DFT results

With PET-OMAD-S (machine-learned potential), we obtain for ordered Ga0.5In0.5Sb in P3m1 a bulk modulus B0 of 44 GPa.
Calculations on ordered Mg0.5Zn0.5O in R-3m (uniaxially strained by -2% along [0001]) with rigid-ion Morse (force field) yield an E_strain of 3.262 meV atom⁻¹ and an applied uniaxial stress (σ > 0 for tension) of -5.558 GPa.